DFT results

| Crystal | Case | Functional | Remark | Intensity-weighted ⟨ν̃_harm⟩ [1/cm] |
|---|---|---|---|---|
| OH-terminated amorphous SiO₂ (4.1 OH nm⁻²) | band of the bend of OH bonded to Si (mixed with the motion of the slab's own bonds; the 3rd highest in wavenumber of 3 such; 2 modes per cell) at the reacting site after the step O-H* + O-MoOCl3* → (O)2MoOCl2* + HCl (earlier: MoOCl4 binds at O-H and loses Cl as HCl), simulation cell of 1.5 nm² | DFT (PBEsol) | such values missed their lab check in r2SCAN+rVV10; one small patch, and a learned potential made the glass; another conformer than in r2SCAN+rVV10; the product may have lower forms | 833 |